With PW91, we obtain for a (001) slab of rock-salt NSc [No. 225] (8.9 Å thin film) an E<sub>vac</sub> − E<sub>VBM</sub> of 3.5 eV.